transition-state theory on optB88-vdW//r²SCAN+rVV10 predicts that the reaction O-H* + MoCp2H2 → O-MoH2(C5H5)* + CpH (MoCp2H2 = bis(cyclopentadienyl)dihydridomolybdenum) at a full inhibitor layer of bis(dimethylamino)dimethylsilane (bound by SiMe2(NMe2)2 + H* → SiC4H12N* + C2H7N; 1.8 per nm²), less one molecule per cell, on amorphous Al2O3 with 7.2 OH per nm² (1.11 nm² cell, gas at 10 Pa) (remark: not checked against measurements; one patch of a glass that a learned potential made; the slab has a lower form; with estimated vibrations) has a lg(r$_{net}$ / s⁻¹) per site, competing pathways excluded, T = 150 °C of -9.3, a lg(r$_{net}$ / s⁻¹) per site, competing pathways excluded, T = 250 °C of -6.8 and a lg(r$_{net}$ / s⁻¹) per site, competing pathways excluded, T = 350 °C of -5.9.